Simulation summary

| Compound | Symmetry | System | Theory | Remark | Result |
|---|---|---|---|---|---|
| Ag3GeF7 | Cm | p-type carriers | r²SCAN + spin-orbit coupling | The undoped crystal's own electrons and holes change the coefficient by 10 μV/K or more up to 10¹⁹ per cm³ at 900 K, and the second set's often at heavier doping and lower temperature too. Those values hang on the gap, and on giving electrons and holes the same relaxation time. r2SCAN usually makes a gap too narrow. HSE06 gives these bands a gap of 2.51 eV; The holes are so heavy that they may hop rather than move in bands, which the calculation assumes | thermopower at 300 K for a doping level of 1e+18 cm⁻³ 744 μV K⁻¹; thermopower at 300 K for a doping level of 1e+19 cm⁻³ 545 μV K⁻¹; thermopower at 300 K for a doping level of 1e+20 cm⁻³ 349 μV K⁻¹; thermopower at 300 K for a doping level of 1e+21 cm⁻³ 161 μV K⁻¹ |
| WMo3Te6Se2 | P-6m2 | electrons | r²SCAN + spin-orbit coupling | The undoped crystal's own electrons and holes change the coefficient by 10 μV/K or more up to 10¹⁸ per cm³ at 600 K and up to 10¹⁹ at 900 K, and the second set's often at heavier doping and lower temperature too. Those values hang on the gap, and on giving electrons and holes the same relaxation time. r2SCAN usually makes a gap too narrow | thermopower at 300 K for a doping level of 1e+18 cm⁻³ -444 μV K⁻¹; thermopower at 300 K for a doping level of 1e+19 cm⁻³ -247 μV K⁻¹; thermopower at 300 K for a doping level of 1e+20 cm⁻³ -66 μV K⁻¹ |
| Ca5SnS6 | C2/m | electrons | r²SCAN + spin-orbit coupling | - | thermopower at 300 K for a doping level of 1e+18 cm⁻³ -510 μV K⁻¹; thermopower at 300 K for a doping level of 1e+19 cm⁻³ -314 μV K⁻¹; thermopower at 300 K for a doping level of 1e+20 cm⁻³ -136 μV K⁻¹; thermopower at 300 K for a doping level of 1e+21 cm⁻³ -31 μV K⁻¹ |
| BaHI | P4/nmm | electron carriers | HSE06 + spin-orbit coupling | - | thermopower at 300 K for a doping level of 1e+18 cm⁻³ -401 μV K⁻¹; thermopower at 300 K for a doping level of 1e+19 cm⁻³ -211 μV K⁻¹; thermopower at 300 K for a doping level of 1e+20 cm⁻³ -67 μV K⁻¹ |
| sillimanite (Al2SiO5) | - | electron carriers | HSE06 + spin-orbit coupling | - | thermopower at 300 K for a doping level of 1e+18 cm⁻³ -383 μV K⁻¹; thermopower at 300 K for a doping level of 1e+19 cm⁻³ -194 μV K⁻¹; thermopower at 300 K for a doping level of 1e+20 cm⁻³ -59 μV K⁻¹ |
| GeAs2 | Pbam | p-type carriers | r²SCAN + spin-orbit coupling | The undoped crystal's own electrons and holes change the coefficient by 10 μV/K or more up to 10¹⁸ per cm³ at 900 K, and the second set's often at heavier doping and lower temperature too. Those values hang on the gap, and on giving electrons and holes the same relaxation time. r2SCAN usually makes a gap too narrow. HSE06 gives these bands a gap of 1.24 eV | thermopower at 300 K for a doping level of 1e+18 cm⁻³ 499 μV K⁻¹; thermopower at 300 K for a doping level of 1e+19 cm⁻³ 309 μV K⁻¹; thermopower at 300 K for a doping level of 1e+20 cm⁻³ 155 μV K⁻¹; thermopower at 300 K for a doping level of 1e+21 cm⁻³ 26 μV K⁻¹ |
| Ga7BN8 | Cm | electron carriers | HSE06 + spin-orbit coupling | - | thermopower at 300 K for a doping level of 1e+18 cm⁻³ -315 μV K⁻¹; thermopower at 300 K for a doping level of 1e+19 cm⁻³ -138 μV K⁻¹; thermopower at 300 K for a doping level of 1e+20 cm⁻³ -37 μV K⁻¹ |
| RbSrCl3 | Pnma | p-type carriers | r²SCAN + spin-orbit coupling | The holes are so heavy that they may hop rather than move in bands, which the calculation assumes | thermopower at 300 K for a doping level of 1e+18 cm⁻³ 734 μV K⁻¹; thermopower at 300 K for a doping level of 1e+19 cm⁻³ 536 μV K⁻¹; thermopower at 300 K for a doping level of 1e+20 cm⁻³ 342 μV K⁻¹; thermopower at 300 K for a doping level of 1e+21 cm⁻³ 168 μV K⁻¹ |
| Al2TeS2 | I41md | p-type carriers | r²SCAN + spin-orbit coupling | - | thermopower at 300 K for a doping level of 1e+18 cm⁻³ 708 μV K⁻¹; thermopower at 300 K for a doping level of 1e+19 cm⁻³ 510 μV K⁻¹; thermopower at 300 K for a doping level of 1e+20 cm⁻³ 312 μV K⁻¹; thermopower at 300 K for a doping level of 1e+21 cm⁻³ 115 μV K⁻¹ |
| SrAl2GeO6 | C2/c | electrons | r²SCAN + spin-orbit coupling | - | thermopower at 300 K for a doping level of 1e+18 cm⁻³ -389 μV K⁻¹; thermopower at 300 K for a doping level of 1e+19 cm⁻³ -200 μV K⁻¹; thermopower at 300 K for a doping level of 1e+20 cm⁻³ -62 μV K⁻¹ |
| La2N2Se | C2/c | p-type carriers | r²SCAN + spin-orbit coupling | The undoped crystal's own electrons and holes change the coefficient by 10 μV/K or more up to 10¹⁹ per cm³ at 900 K, and the second set's often at heavier doping and lower temperature too. Those values hang on the gap, and on giving electrons and holes the same relaxation time. r2SCAN usually makes a gap too narrow. HSE06 gives these bands a gap of 1.28 eV | thermopower at 300 K for a doping level of 1e+18 cm⁻³ 616 μV K⁻¹; thermopower at 300 K for a doping level of 1e+19 cm⁻³ 418 μV K⁻¹; thermopower at 300 K for a doping level of 1e+20 cm⁻³ 226 μV K⁻¹; thermopower at 300 K for a doping level of 1e+21 cm⁻³ 59 μV K⁻¹ |
| BaAg2MgV2O8 | P-3 | holes | r²SCAN + spin-orbit coupling | - | thermopower at 300 K for a doping level of 1e+18 cm⁻³ 804 μV K⁻¹; thermopower at 300 K for a doping level of 1e+19 cm⁻³ 606 μV K⁻¹; thermopower at 300 K for a doping level of 1e+20 cm⁻³ 407 μV K⁻¹; thermopower at 300 K for a doping level of 1e+21 cm⁻³ 208 μV K⁻¹ |
| NZP-type CaTi4(PO4)6 | - | electron carriers | r²SCAN + spin-orbit coupling | The electrons are so heavy that they may hop rather than move in bands, which the calculation assumes | thermopower at 300 K for a doping level of 1e+18 cm⁻³ -803 μV K⁻¹; thermopower at 300 K for a doping level of 1e+19 cm⁻³ -604 μV K⁻¹; thermopower at 300 K for a doping level of 1e+20 cm⁻³ -406 μV K⁻¹; thermopower at 300 K for a doping level of 1e+21 cm⁻³ -203 μV K⁻¹ |
| KMgBO3 | P213 | electrons | HSE06 + spin-orbit coupling | - | thermopower at 300 K for a doping level of 1e+18 cm⁻³ -412 μV K⁻¹; thermopower at 300 K for a doping level of 1e+19 cm⁻³ -221 μV K⁻¹; thermopower at 300 K for a doping level of 1e+20 cm⁻³ -73 μV K⁻¹ |
| Cd3Se2S | Cc | electrons | HSE06 + spin-orbit coupling | - | thermopower at 300 K for a doping level of 1e+18 cm⁻³ -236 μV K⁻¹; thermopower at 300 K for a doping level of 1e+19 cm⁻³ -84 μV K⁻¹; thermopower at 300 K for a doping level of 1e+20 cm⁻³ -23 μV K⁻¹ |
| YInTeO6 | P-31c | p-type carriers | r²SCAN + spin-orbit coupling | The holes are so heavy that they may hop rather than move in bands, which the calculation assumes | thermopower at 300 K for a doping level of 1e+18 cm⁻³ 805 μV K⁻¹; thermopower at 300 K for a doping level of 1e+19 cm⁻³ 606 μV K⁻¹; thermopower at 300 K for a doping level of 1e+20 cm⁻³ 408 μV K⁻¹; thermopower at 300 K for a doping level of 1e+21 cm⁻³ 214 μV K⁻¹ |